Calculated properties

Na2Ni4Zn2O7 (P42nm) by r²SCAN => calculated band gap on the k-point mesh, which may exceed the true gap (0 if below 0.1 eV) 1.07 eV
Lu3Gd2Tl3 (P63/mcm) by PBE+U => calculated band gap on the k-point mesh, which may exceed the true gap (0 if below 0.1 eV) 0.00 eV
K8CrO6 (P63cm, hexagonal) by r²SCAN => calculated band gap on the k-point mesh, which may exceed the true gap (0 if below 0.1 eV) 1.31 eV
Cs2LiCrF6 (P-3m1, trigonal) by PBE+U => calculated band gap on the k-point mesh, which may exceed the true gap (0 if below 0.1 eV) 4.33 eV
Hg4CoO5 (C2/m) by PBE+U => calculated band gap on the k-point mesh, which may exceed the true gap (0 if below 0.1 eV) 0.00 eV
Na4PdCrO5 (Cmcm, orthorhombic) by r²SCAN => calculated band gap on the k-point mesh, which may exceed the true gap (0 if below 0.1 eV) 0.23 eV
CaCuFeF6 (P-31c, trigonal) by PBE+U => calculated band gap on the k-point mesh, which may exceed the true gap (0 if below 0.1 eV) 0.19 eV
Sr2Ca2Fe9O17 (C2, monoclinic) by r²SCAN => calculated band gap on the k-point mesh, which may exceed the true gap (0 if below 0.1 eV) 0.00 eV
CdVCrO4 (Cmcm, orthorhombic) by PBE+U => calculated band gap on the k-point mesh, which may exceed the true gap (0 if below 0.1 eV) 0.26 eV
Tl2AuNiSn2 (Pna21) by PBE => calculated band gap on the k-point mesh, which may exceed the true gap (0 if below 0.1 eV) 0.00 eV
ScTi4Fe5Sn5 (R3m, rhombohedral) by PBE => calculated band gap on the k-point mesh, which may exceed the true gap (0 if below 0.1 eV) 0.00 eV
Li3Mn4FeO8 (P-1, triclinic) by r²SCAN => calculated band gap on the k-point mesh, which may exceed the true gap (0 if below 0.1 eV) 0.00 eV
TlNiFeF6 (C2/c) by PBE+U => calculated band gap on the k-point mesh, which may exceed the true gap (0 if below 0.1 eV) 3.40 eV
AgCoFeF6 (P42nm, tetragonal) by r²SCAN => calculated band gap on the k-point mesh, which may exceed the true gap (0 if below 0.1 eV) 0.76 eV
SrMn2O5 (C2, monoclinic) by PBE+U => calculated band gap on the k-point mesh, which may exceed the true gap (0 if below 0.1 eV) 0.00 eV
GdPr3Co8P8 (P4/mmm, tetragonal) by PBE+U (remark: 4f levels left out) => calculated band gap on the k-point mesh, which may exceed the true gap (0 if below 0.1 eV) 0.00 eV